DFT results

monoclinic IrPt₅ intermetallic in C2/m
functional: DFT-r2SCAN
formation energy: 0.04 eV atom⁻¹

tetragonal La₂Pd₄CuZn₃ intermetallic in P-4m2
functional: DFT-r2SCAN
formation energy: -0.62 eV atom⁻¹